Simulation summary

hydrogen interstitial defect in a-In-Sn-O, In/Sn = 1/1, averaged across sites; r2SCAN (remark: a learned potential made the glass; probably too shallow; leaves out levels buried in the valence band, so may be too shallow); filled Kohn-Sham level of H relative to the conduction band minimum (charge -1) -0.88 eV